- TiAlN2(001) (P4/mmm) [rock salt (100)]/GeF2(011) (P2_12_12_1): r2SCAN+rVV10 (remark: this method failed a lab check: work of separation) work of separation 1.47 J/m²
- MoC(11-20) (P-6m2)/Ni(111) (Fm-3m): r2SCAN+rVV10 work of separation 4.31 J/m², shortest distance across 1.89 Å, contact potential -0.69 eV
- Pb(110) (Fm-3m)/Bi2O2Te(103) (I4/mmm): r2SCAN+rVV10 (remark: this method failed a lab check: work of separation) work of separation 0.60 J/m²
- I4/mmm La2BiO2(101) on C2/c Nb2O5(001): r2SCAN+rVV10 (remark: this method failed a lab check: work of separation) work of separation 1.22 J/m²